Within r²SCAN, Nb on Ti's site in tetragonal PbTiO3 (P4mm) is found to have a Bader charge on Nb for defect charge state q = +1 of 2.81 e. Within r²SCAN, the Nb_Zr defect in TiZrPb2O6 (R3m) is found to have a Bader charge on Nb for defect charge state q = +1 of 2.82 e, a Bader charge on Nb for defect charge state q = 0 of 2.69 e and a Bader charge on Nb for defect charge state q = -1 of 2.58 e. The Nb_Si defect in 4H-SiC (2a site, CN = 4 (C), d_avg = 1.88 Å) was studied in r²SCAN, where its Bader charge on Nb for defect charge state q = +1 equals 2.03 e, its Bader charge on Nb for defect charge state q = 0 equals 1.81 e and its Bader charge on Nb for defect charge state q = -1 equals 1.59 e. The Nb_In defect in GaInZnO4 (R3m) was studied in r²SCAN, where its Bader charge on Nb for defect charge state q = +2 equals 2.92 e. Within r²SCAN, the Nb_Zr defect in t-ZrO2 is found to have a Bader charge on Nb for defect charge state q = +1 of 2.87 e, a Bader charge on Nb for defect charge state q = 0 of 2.50 e and a Bader charge on Nb for defect charge state q = -1 of 2.07 e. Nb on Si's site in diamond cubic Si (Fd-3m) was studied in r²SCAN (remark: may be far off, from a poor partition), where its Bader charge on Nb for defect charge state q = +1 equals 0.86 e, its Bader charge on Nb for defect charge state q = 0 equals 0.83 e and its Bader charge on Nb for defect charge state q = -1 equals 0.80 e. The Nb_Hf defect in t-HfO2 was studied in r²SCAN, where its Bader charge on Nb for defect charge state q = +1 equals 2.87 e, its Bader charge on Nb for defect charge state q = 0 equals 2.50 e and its Bader charge on Nb for defect charge state q = -1 equals 2.06 e.